First-principles data

AlIn3As3P in P3m1 | r2SCAN | mass density: 4.947 g cm⁻³ | average nearest-neighbor distance: 2.543 Å | cell parameter a: 4.194 Å | lattice constant c: 13.82 Å | average distance from the As site to its first coordination shell: 2.573 Å
Cd3MgS4 in R3m | HSE06 | mass density: 4.099 g cm⁻³ | average nearest-neighbor distance: 2.510 Å | cell parameter a: 4.124 Å | lattice constant c: 40.40 Å | average nearest-neighbor distance at the 4-coordinate S site: 2.526 Å
ZnBa2O2Cl2 in C2/m | HSE06 | mass density: 4.468 g cm⁻³ | average nearest-neighbor distance: 2.419 Å | b lattice parameter: 4.167 Å | lattice constant c: 7.873 Å | β angle of the conventional unit cell: 120.8 degrees
Ni7Mn in P-6m2 | PBEsol | mass density: 9.102 g cm⁻³ | average nearest-neighbor distance: 2.448 Å | cell parameter a: 4.937 Å | lattice constant c: 4.025 Å | average nearest-neighbor distance at the 12-coordinate Mn site: 2.474 Å
Cu3Mo in Fm-3m | r2SCAN | mass density: 9.436 g cm⁻³ | average nearest-neighbor distance: 2.540 Å | cell parameter a: 5.865 Å | average nearest-neighbor distance at the 8-coordinate Mo site: 2.540 Å
In5P2As2Sb in C2 | r2SCAN | mass density: 5.281 g cm⁻³ | average nearest-neighbor distance: 2.607 Å | cell parameter a: 13.64 Å | b lattice parameter: 6.117 Å | lattice constant c: 9.651 Å | β angle of the conventional unit cell: 134.9 degrees
Ti2TaCr in P4/mmm | r2SCAN | mass density: 8.690 g cm⁻³ | average nearest-neighbor distance: 2.668 Å | cell parameter a: 3.031 Å | lattice constant c: 6.836 Å | average nearest-neighbor distance at the 8-coordinate Cr site: 2.588 Å
SrPt2As in I-42d | r2SCAN | mass density: 8.693 g cm⁻³ | average nearest-neighbor distance: 2.642 Å | cell parameter a: 5.108 Å | lattice constant c: 16.18 Å | average nearest-neighbor distance at the 12-coordinate Sr site: 3.539 Å
MgLi8 in I4/mmm | r2SCAN | mass density: 0.710 g cm⁻³ | average nearest-neighbor distance: 3.032 Å | cell parameter a: 9.581 Å | lattice constant c: 4.070 Å | average nearest-neighbor distance at the 12-coordinate Li site: 3.091 Å
GeSn2S4Se2 in C2/m | HSE06+D3 | mass density: 4.688 g cm⁻³ | average nearest-neighbor distance: 2.511 Å | cell parameter a: 18.82 Å | b lattice parameter: 3.627 Å | lattice constant c: 6.190 Å | β angle of the conventional unit cell: 91.51 degrees
Al4NiRh2 in R-3m | r2SCAN | mass density: 6.244 g cm⁻³ | average nearest-neighbor distance: 2.496 Å | cell parameter a: 4.142 Å | lattice constant c: 20.00 Å | average nearest-neighbor distance at the 8-coordinate Rh site: 2.531 Å
Mo3VS7Te in P3m1 | r2SCAN+D3(BJ) | mass density: 5.162 g cm⁻³ | average nearest-neighbor distance: 2.418 Å | cell parameter a: 3.215 Å | lattice constant c: 24.84 Å | average nearest-neighbor distance at the 6-coordinate V site: 2.364 Å
VTi2S3Se3 in Cm | rev-vdW-DF2 | mass density: 4.503 g cm⁻³ | average nearest-neighbor distance: 2.442 Å | cell parameter a: 15.37 Å | b lattice parameter: 3.354 Å | lattice constant c: 7.232 Å | β angle of the conventional unit cell: 108.4 degrees
WCaF6 in Fm-3m | r2SCAN | mass density: 3.738 g cm⁻³ | cell parameter a: 8.436 Å
CdBaH4F8 in F222 | HSE06 | mass density: 3.810 g cm⁻³ | average nearest-neighbor distance: 1.331 Å | cell parameter a: 5.597 Å | b lattice parameter: 10.73 Å | lattice constant c: 11.78 Å | average nearest-neighbor distance at the 8-coordinate Ba site: 2.673 Å
Bi7SbTe12 in Pm | r2SCAN+D3(BJ) | mass density: 7.417 g cm⁻³ | average nearest-neighbor distance: 2.964 Å | cell parameter a: 12.31 Å | b lattice parameter: 4.335 Å | lattice constant c: 13.07 Å | β angle of the conventional unit cell: 90.14 degrees
NiAuBa2Sb2 in P-6m2 | PBEsol | mass density: 7.435 g cm⁻³ | average nearest-neighbor distance: 2.922 Å | cell parameter a: 4.561 Å | lattice constant c: 9.595 Å | average nearest-neighbor distance at the 3-coordinate Au site: 2.633 Å
RuCr3Mn2Ta2 in Pmmm | PBEsol (remark: doubtful) | mass density: 11.38 g cm⁻³ | average nearest-neighbor distance: 2.557 Å | cell parameter a: 3.025 Å | b lattice parameter: 4.196 Å | lattice constant c: 8.383 Å | average nearest-neighbor distance at the 14-coordinate Ta site: 2.757 Å
Al4Ir5Mn in P4/mmm | PBEsol | mass density: 13.88 g cm⁻³ | average nearest-neighbor distance: 2.576 Å | cell parameter a: 2.999 Å | lattice constant c: 14.95 Å | average distance from the Ir site to its first coordination shell: 2.690 Å
BaCaSeTe in P21/m, Pm order with 50% unlike pairs | HSE06 | mass density: 4.647 g cm⁻³ | average nearest-neighbor distance: 3.150 Å
Mg5FeY3 in P-62m | PBEsol (remark: not the ground state) | mass density: 3.405 g cm⁻³ | average nearest-neighbor distance: 2.877 Å | cell parameter a: 7.619 Å | lattice constant c: 4.309 Å | average distance from the Mg site to its first coordination shell: 3.175 Å
Cr4N in Pm-3m | PBEsol | mass density: 7.093 g cm⁻³ | average nearest-neighbor distance: 2.021 Å | cell parameter a: 3.732 Å | average distance from the Cr site to its first coordination shell: 2.381 Å
ZrAu7 in Fm-3m | r2SCAN | mass density: 16.83 g cm⁻³ | average nearest-neighbor distance: 2.949 Å | cell parameter a: 8.341 Å | average nearest-neighbor distance at the 12-coordinate Au site: 2.949 Å
W3MoSSe7 in Cm | r2SCAN+D3(BJ) | mass density: 8.437 g cm⁻³ | average nearest-neighbor distance: 2.496 Å | cell parameter a: 26.60 Å | b lattice parameter: 3.283 Å | lattice constant c: 5.685 Å | β angle of the conventional unit cell: 102.3 degrees